Simulation summary

According to r²SCAN, AlTaCo2 in Fm-3m (elements: metals) has a lowest energy change on exchanging the positions of two dissimilar atoms of 1.81 eV.